DFT results

Formula; System; Method; Remark; Vacuum work function [eV]
C; free-standing 2D crystal; LDA; doubtful; 4.55
PtNiSe2; sheet, two layers, turned 180°, Se over Pt; PBE+D3(BJ); doubtful; 5.03
TaS2; free-standing 2D crystal, 2L, θ = 180°, S atop S; LDA; -; 6.19
TaSSe; free-standing 2D crystal, bilayer, one layer rotated by 180°, Se directly above S; LDA; doubtful; 5.97
GeBiSbSe4; sheet, two layers, turned 180°, Se over a deeper Se; rev-vdW-DF2; doubtful; 4.77
BiInPBr; free-standing 2D crystal, bilayer, one layer rotated by 180°, Bi directly above Br; r2SCAN+D3(BJ); doubtful; 4.97
TiS2; sheet, two layers, turned 180°, S over Ti; PBE+D3(BJ); -; 5.79
NbSe2; free-standing 2D crystal, bilayer, one layer rotated by 180°, Se directly above Nb; LDA; -; 5.83
Cr2Se2Te; free-standing 2D crystal, bilayer, one layer rotated by 180°, Te directly above Cr; rev-vdW-DF2; doubtful; 5.43
GeBi2SeTe3; sheet, two layers, turned 180°, Te over Se; HSE06; doubtful: the step to a band edge, which was taken from another method's bands, may not hold here; 4.34
CrPI; free-standing 2D crystal, 180°-twisted bilayer with P in the hollow position; rSCAN; doubtful; 4.72
ordered Zr0.5Ti0.5Br; free-standing 2D crystal, bilayer, one layer rotated by 180°, Br directly above Ti; LDA; doubtful; 4.42
Cr2S2Se; free-standing 2D crystal, bilayer, parallel stacking, S over S; LDA; -; 5.22
Zn2AsBr; sheet, two layers, turned 180°, Br over Br; LDA; doubtful; 4.38
Ta2SiS2; sheet, two layers, parallel, S over Ta; PBE+D3(BJ); -; 5.09
GeSc2Se2Te2; free-standing 2D crystal, 2L, θ = 180°, Se atop Se; LDA; doubtful; 5.25
TaSe2; free-standing 2D crystal, two stacked monolayers, same orientation, selenium over hollow sites; SCAN; -; 5.55
BeSiCS; free-standing 2D crystal, bilayer, one layer rotated by 180°, S directly above C; r2SCAN; doubtful; 4.99
GeBi2Te4; free-standing 2D crystal, bilayer, one layer rotated by 180°, Te directly above Bi; rev-vdW-DF2; doubtful; 4.45
HfSTe; free-standing 2D crystal, bilayer, parallel stacking, S over S; optB86b-vdW; doubtful; 4.80
HfSeTe; sheet, two layers, turned 180°, Te over Te; PBE+D3(BJ); -; 4.80
NbS2; free-standing 2D crystal; PBE+D3(BJ); -; 6.04
PbSrPI; free-standing 2D crystal, parallel bilayer, Pb-on-I stacking; r2SCAN+rVV10; doubtful; 6.29
TiSSe; sheet; vdW-DF-cx; doubtful; 5.54
Al2CuS4; free-standing 2D crystal, parallel bilayer, S-on-Cu stacking; PBE+D3; doubtful; 6.59
Ce2TeI2; sheet, two layers, parallel, I over Te; PBE+D3(BJ); -; 3.79
SnSeTe; free-standing 2D crystal, bilayer, parallel stacking, Te over Te; LDA; doubtful; 5.37
MoSTe; free-standing 2D crystal, parallel bilayer, Te-on-Mo stacking; LDA; doubtful; 6.06
GeSb2S4; free-standing 2D crystal, bilayer, one layer rotated by 180°, S directly above Sb; rev-vdW-DF2; doubtful; 4.91
GeSe2; sheet, two layers, turned 180°, Se over Se; PBE; -; 5.51
GaSb; free-standing 2D crystal; rev-vdW-DF2; -; 4.49
ZnAl2S4; sheet, two layers, parallel, S over a deeper S; PBE+D3(BJ); doubtful; 3.16